First-principles data

r2SCAN meta-GGA predicts that the (210) facet of ScAlN2 (space group Pna21, no. 33) has a surface energy of 1.89 J/m2.

r2SCAN meta-GGA gives the (331) facet of Ba2CdTaO6 (space group Fm-3m, no. 225) a surface energy of 0.90 J/m2.

r2SCAN meta-GGA predicts that the (0001) facet of Pd5Zn2In2 (space group P-3m1, no. 164) has a surface energy of 0.94 J/m2.

r2SCAN meta-GGA predicts that the (131) surface of CaSnO3 (space group Cmcm) has a surface energy of 1.31 J/m2.

r2SCAN meta-GGA predicts that the (120) facet of Ca5Ga2Sb6 (space group Pbam, no. 55) (remark: perhaps lowered by a distortion) has a surface energy of 0.66 J/m2.

r2SCAN meta-GGA gives the (001) surface of CaY3O2N2 (space group C2/m) a surface energy of 1.15 J/m2.

r2SCAN meta-GGA predicts that the (201) surface of PtSnO4 (space group P-421m) has a surface energy of 1.91 J/m2.

r2SCAN meta-GGA gives the (001) facet of marcasite-type ruthenium diphosphide (space group Pnnm, no. 58) a surface energy of 1.84 J/m2.

r2SCAN meta-GGA gives the (001) facet of Ta2Nb6B (space group Cmcm, no. 63) a surface energy of 2.60 J/m2.

r2SCAN meta-GGA predicts that the (001) surface of Al2GeS (space group I-42d) has a surface energy of 0.98 J/m2.

r2SCAN meta-GGA gives the (110) facet of Cu2In3Sn (space group Fmm2, no. 42) a surface energy of 0.59 J/m2.

r2SCAN meta-GGA predicts that the (001) facet of SrNi2P2 (space group I4/mmm, no. 139) (without spin polarization) has a surface energy of 0.92 J/m2.

r2SCAN meta-GGA gives the (112) facet of PdCdAs (space group I4/mmm, no. 139) a surface energy of 0.70 J/m2.

r2SCAN+rVV10 gives the (11-21) surface of NF3 (space group P63mc) a surface energy of 0.10 J/m2.

r2SCAN meta-GGA predicts that the (001) surface of SnGeTe2 (space group P2/m) has a surface energy of 0.04 J/m2.

r2SCAN+rVV10 predicts that the (131) facet of KTlGa2Te3 (space group P2/m, no. 10) has a surface energy of 0.31 J/m2.

r2SCAN meta-GGA predicts that the (103) surface of MnCo3 (space group P4/mmm) has a surface energy of 2.50 J/m2.

r2SCAN meta-GGA predicts that the (010) facet of TlCo2Te2 (space group Cmmm, no. 65) has a surface energy of 0.20 J/m2.

r2SCAN meta-GGA predicts that the (210) facet of Mo6OsGe (space group Pm-3, no. 200) has a surface energy of 2.84 J/m2.

r2SCAN meta-GGA gives the (411) facet of Hf2Zr6Ta2O21 (space group Ima2, no. 46) a surface energy of 1.69 J/m2.

r2SCAN meta-GGA gives the (100) facet of Ta2VRe2 (space group Cmcm, no. 63) a surface energy of 3.30 J/m2.

r2SCAN meta-GGA gives the (101) surface of Mg3Rh4Al (space group I41/amd) a surface energy of 1.95 J/m2.

r2SCAN meta-GGA gives the (20-1) facet of Bi2O2(SO4) (space group C2/c, no. 15) a surface energy of 0.48 J/m2.

r2SCAN meta-GGA gives the (015) facet of Fe5IrB2 (space group Amm2, no. 38) a surface energy of 2.58 J/m2.